Calculated properties

a-SiO2 (4.1 OH/nm²), reaction C6H4N3* + H* → benzotriazole at a full inhibitor layer of benzotriazole (bound by benzotriazole + OH* → C6H4N3* + H2O; 2.1 per nm²), 1.45 nm² supercell; HSE06-D3(BJ)//r2SCAN+rVV10 (remark: r2SCAN+rVV10 missed its lab check on layers' densities and losses; one patch of a glass that a learned potential made; the saddle covers only part of the step; the slab has a lower form); activation barrier 1.97 eV
Si(110), with one H on each top Si atom, reaction Si-H* + GeH4 → Si-GeH3* + H2, 1.25 nm² cell; rev-vdW-DF2//r2SCAN+rVV10 (remark: r2SCAN+rVV10 missed its lab check on barriers); activation barrier (from the adsorbed state) 2.20 eV; transition-state energy (relative to the separated reactants) 2.05 eV